Computed values

Compound; Case; Theory; Remark; Shortest bond length Mo-Mo [Å]; Longest bond length Mo-Mo [Å]; Bond length Mo-N (to the adsorbate) [Å]
bare Mo(110); "surface Mo atom (bonded to 10 Mo, and to N of the adsorbate; 0.1 Å above the adsorbate-free surface's top heavy atom; one of 2 alike) beside the adsorbed product of the step SiMe3* → SiMe2* + Me* (earlier: SiMe3(NMe2) dissociates at its bond to NMe2), coverage 0.89 per nm²"; r²SCAN+rVV10; the product may have lower forms; 2.66; 3.24; 2.20